At the transition-state theory on RPBE//r2SCAN+rVV10 level, the reaction In-O-H* + Ti(OMe)4 → In-O-Ti(OMe)3* + MeOH (next cycle's ligand exchange; following O-H* + InMe3 → O-InMe2* + CH4 and then O-InMe2* + H2O → O-InMe(OH)* + CH4 and then O-InMe(OH)* + H2O → O-In(OH)2* + CH4; the grafted In is bonded to one O and one OH of the surface) on hydroxylated α-cristobalite SiO₂(101) (single silanols, 4.9 OH/nm²) (cell area 1.63 nm²) (remark: r2SCAN+rVV10 missed its lab check on barriers; the starting surface has a lower form) shows a base-10 logarithm of the forward reaction rate constant (s⁻¹) from the adsorbed complex at 100 °C of 3.4, a base-10 logarithm of the forward reaction rate constant (s⁻¹) from the adsorbed complex at 200 °C of 5.5, a base-10 logarithm of the forward reaction rate constant (s⁻¹) from the adsorbed complex at 300 °C of 6.8 and a base-10 logarithm of the forward reaction rate constant (s⁻¹) from the adsorbed complex at 400 °C of 7.8.